Relaxed structures from a DFT study of interstitial Cu at the threading screw (c-type) dislocation in ZnO (P63mc)

They can include metastable forms and reference structures, such as a clean host or a free molecule. Learned potentials proposed many of the starting structures, and made any amorphous part.

The defect in the dipole's cell (CuO336Zn336, charge +1), relaxed in r2SCAN:
673
Lattice="17.7143 -19.567 2.6031 20.9673 19.567 -2.603 0 0 10.4225" pbc="T T T"
O 27.651 12.094 -1.489
O 16.454 14.906 -1.474
O 18.039 12.121 -1.433
O 21.23 12.129 -1.288
O 24.447 12.118 -1.306
O 19.618 14.967 -1.211
Zn 14.754 10.251 -1.079
O 22.845 14.944 -1.138
Zn 16.386 7.49 -0.859
Zn 27.701 10.219 -0.898
Zn 16.378 13.022 -0.911
O 21.223 17.763 -0.904
Zn 17.996 10.255 -0.812
Zn 26.079 7.426 -0.734
Zn 19.595 7.45 -0.662
Zn 24.463 10.239 -0.711
Zn 21.219 10.251 -0.684
Zn 26.093 13.028 -0.714
Zn 19.604 13.061 -0.686
Zn 17.971 4.66 -0.567
Zn 22.835 7.45 -0.613
Zn 22.847 13.04 -0.619
Zn 17.967 15.863 -0.628
Zn 21.227 15.837 -0.46
Zn 21.204 4.666 -0.441
Zn 24.452 4.658 -0.447
Zn 19.589 1.885 -0.206
Zn 22.809 1.881 -0.159
Zn 26.041 1.865 -0.19
Zn 29.258 1.821 -0.134
O 5.145 4.653 -0.142
Zn 1.917 0.888 0.046
Zn 21.177 -0.901 0.133
Zn 5.139 0.881 0.061
Zn 34.1 0.887 0.093
Zn 37.383 0.867 0.076
O 8.313 4.779 0.062
Zn 14.581 -0.891 0.186
Zn 24.424 -0.894 0.22
Zn 8.325 0.838 0.166
O 9.77 2.131 0.153
O 34.038 4.644 0.192
Zn 27.678 -0.879 0.426
O 9.995 7.466 0.407
Zn 16.33 -3.67 0.521
O 30.57 0.478 0.538
Zn 6.743 3.66 0.47
Zn 26.025 -3.683 0.616
O 11.649 4.655 0.591
O 11.596 10.27 0.562
O 30.953 -4.654 0.689
Zn 11.536 1.531 0.74
O 30.787 4.569 0.768
Zn 8.286 6.578 0.84
O 13.213 7.474 0.777
Zn 13.12 -3.601 0.852
Zn 32.506 3.569 0.892
Zn 9.833 3.924 0.907
O 14.807 10.279 0.901
Zn 27.609 -6.561 0.958
O 32.675 -1.928 1.032
O 29.245 7.419 0.962
O 8.279 -4.638 1.078
Zn 29.176 -3.866 1.057
Zn 30.817 -1.388 1.077
O 13.438 1.999 1.072
O 14.824 4.701 1.137
O 16.418 7.474 1.119
O 27.637 10.223 1.081
O 16.413 13.092 1.069
Zn 11.559 -6.518 1.238
O 9.954 -1.735 1.186
Zn 11.54 6.529 1.207
O 25.999 7.457 1.241
O 18.017 10.278 1.166
Zn 30.86 -6.528 1.325
O 27.563 4.683 1.281
O 19.6 7.441 1.317
O 21.214 10.268 1.295
O 24.419 10.272 1.267
O 19.619 13.098 1.293
O 26.044 13.076 1.268
Zn 9.947 -9.347 1.388
O 5.104 -4.634 1.384
O 17.974 4.614 1.412
Zn 30.925 6.459 1.361
O 22.81 7.445 1.366
Zn 13.137 9.342 1.375
O 22.826 13.084 1.359
O 18.019 15.92 1.354
Zn 9.97 -3.711 1.496
O 21.187 4.624 1.538
O 24.407 4.625 1.531
Zn 14.745 12.142 1.518
O 21.232 15.894 1.519
Zn 8.348 -6.532 1.61
Zn 32.486 -3.793 1.617
O 6.717 -1.827 1.555
O 35.684 -1.752 1.59
Zn 29.308 9.296 1.561
O 3.503 -1.82 1.7
O 16.326 1.769 1.674
Zn 13.138 3.826 1.651
Zn 14.747 6.589 1.651
Zn 16.363 9.352 1.692
Zn 16.362 14.932 1.75
O 19.545 1.811 1.775
O 22.746 1.819 1.821
O 25.88 1.82 1.788
O 28.847 1.965 1.827
Zn 29.244 3.864 1.839
Zn 27.66 6.572 1.788
Zn 26.05 9.328 1.829
Zn 17.981 12.135 1.804
Zn 27.668 12.068 1.751
Zn 17.959 6.522 1.908
Zn 19.589 9.324 1.886
Zn 22.823 9.329 1.937
Zn 21.209 12.125 1.943
Zn 24.449 12.125 1.928
Zn 6.761 -3.756 1.987
O 1.9 0.973 2.026
O 5.156 0.973 2.047
Zn 16.317 3.721 2.002
Zn 21.195 6.531 2.034
Zn 24.434 6.535 2.008
Zn 19.594 14.926 2.016
Zn 3.511 -3.745 2.14
O 17.904 -0.997 2.098
O 21.172 -0.982 2.117
O 37.316 0.989 2.05
O 33.927 1.116 2.13
Zn 22.839 14.909 2.094
O 14.547 -1.053 2.218
O 24.432 -0.985 2.207
Zn 34.004 -0.895 2.167
Zn 11.066 -0.665 2.239
O 8.368 0.999 2.165
Zn 19.556 3.737 2.205
Zn 26.057 3.75 2.169
Zn 8.268 -0.938 2.255
Zn 14.602 0.957 2.292
Zn 22.798 3.742 2.253
Zn 21.227 17.689 2.331
O 19.611 -14.913 2.395
O 19.56 -3.758 2.38
O 22.812 -3.757 2.422
Zn 1.888 -0.959 2.436
Zn 5.13 -0.968 2.407
O 27.696 -1.007 2.417
Zn 37.311 -0.955 2.41
Zn 30.347 0.785 2.408
O 16.348 -14.907 2.47
O 16.308 -3.763 2.499
Zn 17.92 0.942 2.475
Zn 21.136 0.946 2.539
O 6.766 3.75 2.461
O 17.976 -12.133 2.6
O 21.222 -12.12 2.576
O 19.59 -9.329 2.625
O 17.958 -6.536 2.606
O 21.197 -6.532 2.561
O 26.057 -3.76 2.601
Zn 24.314 0.949 2.593
Zn 27.382 0.927 2.599
O 24.434 -12.076 2.703
O 16.352 -9.349 2.74
O 22.822 -9.308 2.665
O 24.447 -6.534 2.675
O 11.545 1.099 2.674
O 14.727 -12.126 2.795
O 14.716 -6.591 2.807
O 13.071 -3.814 2.839
Zn 19.535 -1.838 2.821
Zn 3.527 1.823 2.761
Zn 35.699 1.832 2.786
O 8.355 6.566 2.816
O 26.074 -9.327 2.858
O 27.677 -6.548 2.936
Zn 16.271 -1.816 2.855
Zn 22.777 -1.841 2.87
Zn 6.737 1.82 2.883
O 9.958 3.845 2.859
O 32.465 3.77 2.906
Zn 17.998 -15.882 2.955
Zn 21.229 -15.891 2.953
O 13.093 -9.346 3.009
O 29.268 -3.781 3.029
Zn 26.006 -1.844 3.027
O 30.902 -1.107 3.047
O 9.986 9.323 3.012
Zn 14.774 -15.888 3.105
O 11.461 -12.148 3.125
Zn 17.955 -4.631 3.125
Zn 21.173 -4.633 3.083
Zn 5.117 4.628 3.079
Zn 19.61 -13.087 3.15
Zn 22.822 -13.087 3.204
Zn 21.205 -10.267 3.25
Zn 19.587 -7.451 3.225
O 11.487 -6.531 3.217
Zn 24.393 -4.638 3.194
Zn 9.827 1.914 3.188
O 11.602 6.499 3.189
Zn 16.387 -13.087 3.255
Zn 17.997 -10.28 3.282
Zn 16.387 -7.47 3.342
Zn 22.795 -7.436 3.264
O 30.92 -6.484 3.306
Zn 14.764 -4.691 3.313
Zn 34.175 4.676 3.322
O 30.858 6.476 3.349
Zn 24.402 -10.234 3.377
O 9.882 -9.338 3.367
Zn 13.188 -1.952 3.403
Zn 8.263 4.679 3.37
O 13.201 9.301 3.355
Zn 13.157 -13.073 3.511
Zn 14.773 -10.266 3.471
Zn 26.005 -7.457 3.451
Zn 27.569 -4.67 3.479
O 9.768 -3.857 3.465
Zn 29.178 -1.869 3.457
Zn 32.619 1.919 3.457
O 29.249 9.279 3.542
O 14.811 12.12 3.499
Zn 27.642 -10.237 3.636
Zn 13.161 -7.474 3.638
O 8.252 -6.568 3.59
O 32.539 -3.648 3.593
O 13.136 3.577 3.619
O 14.783 6.46 3.626
Zn 9.927 7.448 3.625
O 16.403 9.293 3.67
O 27.633 12.084 3.729
O 16.447 14.928 3.733
Zn 11.551 -10.29 3.795
Zn 29.244 -7.428 3.76
Zn 11.543 -4.644 3.808
O 29.132 3.892 3.816
Zn 11.477 4.643 3.845
O 27.597 6.556 3.77
O 26.016 9.319 3.807
Zn 11.535 10.259 3.795
O 18.023 12.115 3.782
Zn 30.842 -4.617 3.908
Zn 30.939 4.61 3.948
O 17.992 6.466 3.888
O 19.613 9.293 3.865
O 22.821 9.305 3.917
O 21.228 12.124 3.923
O 24.439 12.136 3.906
Zn 9.95 -7.477 4.01
O 6.687 -3.66 3.976
O 11.346 -1.387 3.958
O 16.363 3.643 3.98
O 21.205 6.483 4.013
O 24.412 6.486 3.99
Zn 13.12 7.446 4.026
O 19.63 14.944 3.998
O 3.478 -3.683 4.119
O 30.787 1.445 4.112
Zn 14.745 10.25 4.132
O 22.851 14.946 4.074
Zn 32.364 -1.764 4.212
O 8.194 -0.799 4.236
O 34.108 -0.785 4.177
O 19.58 3.677 4.184
O 22.799 3.678 4.234
O 26.021 3.675 4.166
Zn 29.319 7.42 4.175
Zn 9.562 -2.16 4.33
O 14.593 0.836 4.29
Zn 14.676 4.609 4.328
Zn 16.34 7.438 4.347
Zn 27.691 10.211 4.322
Zn 16.366 13.037 4.295
O 21.242 17.749 4.312
Zn 8.276 -4.78 4.361
O 1.877 -0.893 4.415
O 5.079 -0.884 4.386
O 37.33 -0.881 4.387
Zn 12.741 1.722 4.353
Zn 17.973 10.241 4.397
O 17.919 0.888 4.451
O 21.169 0.896 4.518
Zn 19.57 7.443 4.547
Zn 26.027 7.489 4.496
Zn 21.204 10.248 4.529
Zn 24.437 10.264 4.508
Zn 19.598 13.043 4.527
Zn 26.087 13.041 4.5
Zn 5.111 -4.664 4.611
O 24.392 0.892 4.572
O 27.55 0.86 4.578
Zn 28.985 2.138 4.59
Zn 17.921 4.642 4.646
Zn 27.59 4.792 4.591
Zn 22.808 7.459 4.599
Zn 22.836 13.045 4.597
Zn 17.988 15.828 4.598
O 3.572 1.879 4.74
Zn 24.412 4.67 4.745
O 16.336 -1.881 4.844
O 19.577 -1.876 4.802
Zn 35.666 -1.866 4.778
Zn 16.218 1.854 4.802
O 35.803 1.93 4.768
Zn 21.176 4.663 4.768
Zn 21.231 15.827 4.756
O 17.983 -15.806 4.935
O 21.233 -15.82 4.933
Zn 3.49 -1.888 4.94
Zn 6.692 -1.881 4.879
O 22.831 -1.878 4.851
O 6.857 1.862 4.867
O 26.107 -1.873 5.012
Zn 19.524 1.881 5.001
O 14.74 -15.789 5.079
O 19.609 -13.036 5.128
O 17.954 -4.652 5.104
O 21.203 -4.651 5.063
O 10.188 1.882 5.12
Zn 22.764 1.892 5.071
Zn 25.968 1.925 5.093
O 5.182 4.648 5.062
O 16.361 -13.031 5.233
O 22.845 -13.032 5.185
O 21.219 -10.238 5.228
O 19.591 -7.445 5.203
O 22.833 -7.434 5.242
O 24.459 -4.65 5.175
Zn 37.416 0.9 5.244
O 17.989 -10.257 5.259
O 16.377 -7.489 5.318
O 14.782 -4.785 5.292
Zn 17.957 -0.89 5.322
Zn 21.19 -0.898 5.347
Zn 34.313 0.827 5.327
Zn 1.949 0.896 5.25
Zn 5.192 0.886 5.275
O 8.431 4.653 5.339
O 34.192 4.807 5.306
Zn 18.001 -17.731 5.356
O 14.735 -10.233 5.448
O 24.45 -10.227 5.353
O 26.068 -7.457 5.429
O 13.319 -2.141 5.378
Zn 24.429 -0.896 5.424
Zn 14.763 -0.847 5.399
Zn 8.531 0.879 5.368
O 13.117 -12.991 5.484
O 27.675 -4.677 5.456
O 29.364 -1.876 5.47
O 32.826 2.137 5.513
Zn 19.618 -14.941 5.627
O 13.096 -7.474 5.621
Zn 19.58 -3.678 5.615
Zn 27.655 -0.834 5.627
O 10.013 7.457 5.604
Zn 16.4 -14.939 5.722
O 29.319 -7.444 5.741
Zn 16.349 -3.668 5.712
Zn 22.805 -3.684 5.658
Zn 6.767 3.659 5.703
Zn 18.011 -12.136 5.835
Zn 21.216 -12.121 5.808
O 11.493 -10.277 5.778
Zn 17.987 -6.483 5.833
Zn 21.199 -6.483 5.798
O 11.441 -4.664 5.805
O 11.644 4.652 5.818
O 11.598 10.265 5.773
Zn 19.604 -9.303 5.859
Zn 22.808 -9.291 5.904
Zn 24.42 -6.486 5.91
O 30.944 -4.63 5.894
Zn 26.019 -3.669 5.852
Zn 14.798 -12.113 6.01
Zn 24.404 -12.101 5.952
Zn 16.407 -9.337 5.974
O 9.875 -7.485 5.993
Zn 11.55 -1.555 5.953
Zn 9.976 3.582 6.05
O 30.783 4.613 5.961
Zn 8.345 6.493 6.033
O 13.204 7.457 6.002
Zn 26.029 -9.316 6.094
Zn 14.805 -6.589 6.06
Zn 13.257 -3.935 6.132
Zn 31.131 1.51 6.057
Zn 32.638 4.054 6.105
O 14.805 10.275 6.11
Zn 13.164 -9.34 6.239
Zn 27.627 -6.525 6.169
Zn 29.202 -3.754 6.211
O 29.234 7.433 6.162
O 8.259 -4.713 6.336
O 9.647 -2.011 6.274
O 32.577 -1.794 6.251
O 14.807 4.619 6.301
O 16.404 7.451 6.324
O 27.647 10.258 6.302
O 16.415 13.086 6.273
Zn 11.567 -12.144 6.372
Zn 11.55 -6.54 6.421
O 13.129 1.713 6.419
Zn 11.528 6.501 6.444
O 18.014 10.267 6.374
Zn 30.854 -6.503 6.541
O 19.607 7.439 6.527
O 26.036 7.433 6.474
O 21.221 10.265 6.508
O 24.435 10.265 6.486
O 19.622 13.092 6.506
O 26.057 13.088 6.479
Zn 9.953 -9.349 6.598
O 5.105 -4.621 6.59
Zn 30.768 -1.286 6.59
O 29.355 1.767 6.646
O 17.983 4.62 6.63
O 27.662 4.603 6.57
Zn 30.901 6.494 6.593
O 22.824 7.438 6.579
Zn 13.14 9.329 6.585
O 22.837 13.08 6.574
O 18.017 15.918 6.58
Zn 32.486 -3.74 6.747
Zn 13.117 3.69 6.716
O 21.212 4.619 6.749
O 24.445 4.605 6.729
Zn 14.744 12.138 6.725
O 21.24 15.885 6.734
O 35.717 -1.812 6.768
O 16.369 1.814 6.799
Zn 14.738 6.515 6.822
Zn 29.307 9.309 6.772
Zn 8.338 -6.599 6.86
Zn 9.944 -3.84 6.856
O 3.517 -1.817 6.921
O 6.749 -1.781 6.852
Zn 16.357 9.331 6.893
O 19.586 1.815 6.981
O 22.84 1.813 7.048
Zn 27.696 6.538 7.025
Zn 26.072 9.327 7.044
Zn 17.98 12.125 7.011
Zn 16.364 14.916 6.97
O 26.132 1.785 7.063
Zn 29.333 3.716 7.066
Zn 17.96 6.529 7.117
Zn 19.591 9.324 7.096
Zn 24.468 12.126 7.138
Zn 6.762 -3.731 7.188
O 1.961 0.969 7.232
O 37.446 0.972 7.227
Zn 16.323 3.744 7.224
Zn 21.203 6.529 7.244
Zn 24.445 6.522 7.218
Zn 22.832 9.326 7.15
Zn 21.217 12.124 7.156
Zn 19.599 14.92 7.232
O 18.049 -17.67 7.333
O 17.943 -0.982 7.309
O 21.206 -0.974 7.328
O 34.384 0.948 7.295
O 5.206 0.985 7.258
Zn 22.857 14.909 7.305
Zn 3.515 -3.741 7.359
O 14.72 -1.017 7.401
O 24.469 -0.981 7.404
Zn 34.07 -0.98 7.412
O 8.558 1.042 7.4
Zn 19.572 3.741 7.41
Zn 26.073 3.738 7.405
Zn 8.469 -0.965 7.477
Zn 12.032 0.624 7.464
Zn 14.822 0.92 7.491
Zn 22.823 3.743 7.474
Zn 21.246 17.686 7.535
O 19.638 -14.909 7.607
O 19.583 -3.746 7.595
O 22.833 -3.746 7.636
Zn 1.898 -0.959 7.649
Zn 5.143 -0.953 7.634
O 27.749 -0.98 7.609
Zn 37.321 -0.965 7.598
O 16.385 -14.898 7.702
O 16.329 -3.76 7.702
Zn 17.953 0.959 7.669
Zn 21.195 0.957 7.741
O 6.786 3.751 7.681
O 18 -12.123 7.813
O 21.246 -12.123 7.787
O 19.606 -9.327 7.837
O 17.974 -6.532 7.813
O 21.214 -6.53 7.775
O 26.083 -3.73 7.829
Zn 24.463 0.958 7.781
Zn 27.814 0.997 7.786
O 24.481 -12.118 7.926
O 22.845 -9.319 7.881
O 24.459 -6.525 7.888
O 11.539 -1.135 7.899
O 14.775 -12.064 7.989
O 16.376 -9.326 7.951
O 14.737 -6.578 8.037
Zn 19.572 -1.824 8.039
Zn 3.578 1.832 7.969
Zn 6.831 1.804 8.031
O 10.023 3.796 8.038
O 8.371 6.574 8.008
O 26.085 -9.326 8.07
O 27.691 -6.531 8.143
O 13.132 -3.862 8.084
Zn 16.355 -1.829 8.129
Zn 22.815 -1.825 8.086
Zn 35.946 1.833 8.104
Zn 33.051 2.083 8.055
O 32.506 3.928 8.058
Zn 18.026 -15.879 8.174
Zn 21.255 -15.888 8.162
O 13.098 -9.333 8.221
O 29.315 -3.726 8.182
Zn 26.053 -1.797 8.243
Zn 14.797 -15.884 8.313
Zn 17.981 -4.629 8.326
Zn 21.196 -4.629 8.294
Zn 5.138 4.623 8.301
Zn 19.629 -13.083 8.362
Zn 22.842 -13.094 8.421
O 11.472 -12.14 8.362
Zn 19.601 -7.448 8.436
O 11.483 -6.514 8.404
Zn 24.419 -4.626 8.407
Zn 13.263 -1.933 8.427
O 11.601 6.513 8.424
Zn 16.404 -13.069 8.456
Zn 18.012 -10.273 8.497
Zn 21.22 -10.269 8.462
Zn 22.814 -7.441 8.474
O 30.916 -6.479 8.521
O 30.936 -0.939 8.463
Zn 8.328 4.673 8.506
Zn 24.427 -10.263 8.583
O 9.88 -9.315 8.58
Zn 16.412 -7.459 8.569
Zn 14.829 -4.692 8.599
Zn 9.912 1.935 8.603
Zn 34.221 4.71 8.65
O 30.832 6.412 8.578
O 13.205 9.317 8.564
Zn 13.226 -12.963 8.745
Zn 14.794 -10.221 8.689
Zn 26.021 -7.452 8.658
Zn 27.621 -4.643 8.671
O 32.542 -3.68 8.737
Zn 29.147 -1.839 8.72
O 13.322 3.838 8.685
O 14.823 12.116 8.705
Zn 27.646 -10.253 8.846
Zn 13.161 -7.458 8.84
O 8.3 -6.478 8.835
O 9.945 -3.6 8.824
O 14.837 6.55 8.803
Zn 9.924 7.45 8.847
O 29.25 9.256 8.752
O 16.425 9.327 8.872
Zn 11.55 -10.267 9.01
Zn 29.244 -7.433 8.971
Zn 11.547 4.628 9.017
O 27.65 6.431 8.997
O 26.043 9.278 9.019
Zn 11.532 10.253 9.005
Zn 11.609 -4.657 9.06
Zn 30.832 -4.612 9.123
O 29.248 3.466 9.072
O 18.013 6.48 9.099
O 19.628 9.297 9.075
O 22.833 9.299 9.128
Zn 9.965 -7.457 9.243
O 6.72 -3.657 9.166
Cu 31.501 0.683 9.238
O 11.748 1.36 9.175
O 16.402 3.648 9.214
Zn 30.942 4.534 9.192
O 21.223 6.484 9.222
O 24.431 6.468 9.194
Zn 13.138 7.459 9.217
O 3.5 -3.685 9.337
O 34.156 -0.813 9.405
O 26.034 3.646 9.374
O 19.611 3.678 9.389
O 22.825 3.68 9.45
Zn 29.32 7.404 9.406
Zn 8.4 -4.625 9.529
Zn 32.53 -1.895 9.478
Zn 10.316 -1.74 9.543
O 8.479 -0.844 9.476
O 14.902 0.784 9.47
Zn 6.739 -7.447 9.56
O 1.905 -0.901 9.629
O 5.159 -0.897 9.611
O 37.349 -0.885 9.583
O 18.011 0.875 9.647
Zn 13.53 2.143 9.552
Zn 14.809 4.767 9.586
O 21.206 0.888 9.717
Zn 27.721 4.602 9.734
Zn 5.153 -4.649 9.824
O 27.654 0.825 9.768
O 24.418 0.872 9.753
O 3.529 1.876 9.949
Zn 6.854 -1.865 9.981
O 19.553 -1.875 10.019
Zn 35.702 -1.863 10.026
O 6.761 1.876 10.018
O 32.61 2.026 9.996
O 21.25 -15.812 10.142
Zn 3.542 -1.884 10.141
O 16.257 -1.87 10.113
O 22.822 -1.878 10.067
Zn 16.394 1.872 10.125
O 35.738 1.879 10.072
O 18 -15.807 10.156
O 26.091 -1.873 10.228
O 14.735 -15.809 10.31
O 19.607 -13.027 10.341
O 17.926 -4.646 10.308
O 21.19 -4.65 10.273
O 16.359 -13.019 10.437
O 22.846 -13.037 10.398
O 21.212 -10.236 10.439
O 19.574 -7.439 10.415
O 24.447 -4.655 10.386
O 12.931 -1.896 10.358
O 17.972 -10.238 10.475
O 16.335 -7.443 10.543
O 22.822 -7.435 10.451
Zn 17.918 -0.895 10.537
Zn 18.087 -17.731 10.579
O 24.442 -10.234 10.558
O 26.05 -7.475 10.634
O 14.671 -4.666 10.568
O 27.651 -4.733 10.646
O 29.233 -2.091 10.648
O 13.14 -12.986 10.72
O 14.729 -10.22 10.665
Zn 19.636 -14.931 10.839
O 27.697 -10.245 10.826
O 13.076 -7.47 10.819
Zn 19.564 -3.681 10.824
Zn 16.412 -14.923 10.912
Zn 22.798 -3.687 10.865
Zn 18.01 -12.121 11.045
Zn 21.221 -12.119 11.02
O 11.482 -10.289 10.988
O 29.314 -7.452 10.953
Zn 21.19 -6.483 11.006
O 11.45 -4.668 11.032
Zn 24.416 -12.112 11.148
Zn 19.599 -9.298 11.07
Zn 22.806 -9.294 11.11
Zn 17.974 -6.475 11.052
Zn 24.413 -6.49 11.118
Zn 14.816 -12.089 11.243
Zn 16.392 -9.299 11.189
O 9.884 -7.478 11.219
Zn 26.02 -9.33 11.302
Zn 14.745 -6.508 11.256
Zn 13.149 -9.33 11.451
Zn 11.542 -12.164 11.567
O 18.003 -17.686 12.558
